Within transition-state theory on optB88-vdW//r²SCAN+rVV10, bis(ethylbenzene)molybdenum adsorbed on a full inhibitor layer of butanal (bound by butanal → C4H7O* + ½ H2; 5.6 per nm²), less one molecule per cell, on pristine TiN(100) (1.78 nm² cell, gas at 10 Pa) (remark: not checked against measurements; with estimated vibrations) is found to have a log10 θeq of the intact molecule at 250 °C, neglecting reactions of -4.3.

Within HSE06 on r²SCAN geometries, a Ga atom (bonded to 5 O at 1.88 to 2.04 Å) in amorphous 4:2:3 indium-gallium-zinc oxide (defect-free, quenched sample 4) (remark: such values missed their lab check; a learned potential made the glass) is found to have a C_Q(⁷¹Ga) of 9.8 MHz.

Within rev-vdW-DF2, HF adsorbate on IrSi(011) with Si termination, indexed with axes b < a < c (remark: this method missed its lab check) is found to have a binding energy to the surface (negative if bound) of -0.32 eV.

The Mg_i defect in cubic GaP (charge +2) was studied in GGA-PBEsol, where its isotropic on-site force constant of Mg equals 8.6 eV/Å².

the C11b MoSi2(110) / Si-terminated fluorite NiSi2(111) junction (listed from the bottom up, matched at 3:4 surface cells, strained by up to 1.5%, close-packed rows parallel) was studied in r²SCAN (remark: an idealized interface; a lower structure may exist), where its interlayer spacing (between the lower MoSi2 and the upper NiSi2) equals 2.01 Å, its shortest Si-Si distance (between the lower MoSi2 and the upper NiSi2) equals 2.38 Å, its shortest Si–Ni distance across the lower MoSi2/upper NiSi2 interface equals 2.33 Å, its shortest Mo–Si distance across the lower MoSi2/upper NiSi2 interface equals 2.45 Å and its shortest Mo–Ni distance across the lower MoSi2/upper NiSi2 interface equals 2.90 Å.

L12 NbRu3 was studied in GGA-PBEsol (remark: not checked against measurements), where its ρ₀λ figure of merit in the constant-mean-free-path approximation equals 4.78 ×10⁻¹⁶ Ω m².

The Cd_Si defect in zinc-blende SiGe (space group F-43m, No. 216) (an ordered alloy, net spin 1 μB at charge -1 and 0 μB at charge -2) was studied in DD-r²SCAN, where its mass-weighted lattice relaxation ΔQ between the -1 and -2 charge states equals 1.67 amu^½ Å and its largest atom displacement on changing charge state, -1/-2 equals 0.08 Å.

NiAs-type IrSn (averaged over orientations, single crystal with fully diffuse surfaces) was studied in r²SCAN + SOC + a Boltzmann size-effect model (remark: not checked against measurements; its bulk resistivity comes from a calculation that missed its lab check), where its thin-film resistivity at 295 K and 5 nm thickness equals 25.5 μΩ cm, its thin-film resistivity at 295 K and 10 nm thickness equals 19.6 μΩ cm, its thin-film resistivity at 295 K and 20 nm thickness equals 16.5 μΩ cm and its thin-film resistivity at 295 K and 50 nm thickness equals 14.6 μΩ cm.

an isolated neutral He–Zn atom pair (lowest electronic state found, the interaction energy over the bare nuclei's repulsion) was studied in scalar-relativistic r²SCAN (remark: not checked against measurements), where its interatomic screening function at 2 Å separation equals 0.00145, its interatomic screening function at 2.2 Å separation equals 0.000969, its interatomic screening function at 2.4 Å separation equals 0.000641, its interatomic screening function at 2.6 Å separation equals 0.000420, its interatomic screening function at 2.8 Å separation equals 0.000274 and its interatomic screening function at 3 Å separation equals 0.000179.

Within r²SCAN-D4//ωB97X-D3(BJ), the gas-phase dissociative electron attachment e⁻ + Ta(CH2Ph)Cl4 → Ta(CH2Ph)Cl3 + Cl⁻ (remark: not checked against measurements) is found to have a 0 K thermochemical limit for the reaction of 0.31 eV.

Within rev-vdW-DF2, SiHSiH adsorbed on the Mo(321) surface (remark: this method missed its lab check) is found to have a formation energy (reference species: SiH4(g), H2(g)) of -3.52 eV.

Within rev-vdW-DF2//r²SCAN+rVV10, the reaction OH* + BuNH2 → C4H10N* + H2O (BuNH2 = butylamine) on amorphous Al2O3 surface bearing 7.2 OH groups per nm² (1.11 nm² cell) (remark: not checked against measurements; one patch of a glass that a learned potential made; the slab has a lower form) is found to have a reaction energy from the separated reactants to the adsorbed products of -0.29 eV, an energy of the separated products relative to the separated reactants of 0.47 eV, an overall energy change from isolated reactants to isolated products (with annealing of the surface) of 0.32 eV and a by-product desorption energy of 0.76 eV.

A Zn atom (neighbours O at 1.92, 1.95 and 2.01 Å; nearest metal Ga at 2.85 Å; 1.58 Å from the defect) at an O vacancy (charge +1; the missing O was bonded to 2 Ga and 1 Zn; nearest metals Zn at 1.6 Å, Ga at 1.7 Å, Ga at 3.1 Å, Ga at 3.3 Å and Ga at 3.3 Å) in amorphous Ga-Zn oxide (Ga:Zn = 2:1) was studied in HSE06 on r²SCAN geometries (remark: a learned potential made the glass; this form is never the stable one in HSE06), where its atomic s spin population ρs in the PAW sphere equals 0.070 electrons, its p-orbital spin population in the atom's PAW sphere equals 0.060 electrons and its d contribution to the atomic spin moment inside the PAW sphere equals 0.007 electrons.

alpha-WC was studied in GGA-PBEsol (remark: not checked against measurements), where its specific Sharvin conductance, (0001) plane equals 0.250 ×10¹⁵ S/m², its specific Sharvin conductance, (10-10) plane equals 0.304 ×10¹⁵ S/m², its specific Sharvin conductance, (11-20) plane equals 0.304 ×10¹⁵ S/m², its specific Sharvin conductance, (10-11) plane equals 0.309 ×10¹⁵ S/m² and its ballistic conductance per area, mean over all planes equals 0.303 ×10¹⁵ S/m².

Within RPBE on rescaled r²SCAN geometries, a free-standing 0.47 nm diameter [111] nanowire of Au (space group Fm-3m) (7 atoms per repeat, 300 K, current along the wire) (remark: not checked against measurements; very sensitive to the Fermi level) is found to have a conductance in the ballistic limit of 1.92 G₀, a Sharvin conductance per unit area of 0.836 ×10¹⁵ S/m², a bulk-normalized ballistic conductance per area of 1.02 and a CRTA conductivity divided by the bulk value at identical τ of 0.191.

Within r²SCAN, an O atom (bonded to 1 In and 2 Zn at 1.87 to 2.02 Å) in InGaZnO4 in a low-density amorphous state at 5.24 g/cm³ (defect-free, quenched sample 3) (remark: such values missed their lab check; a learned potential made the glass) is found to have an oxygen-17 quadrupolar coupling C_Q of 5.31 MHz and a quadrupole asymmetry parameter η of 0.56.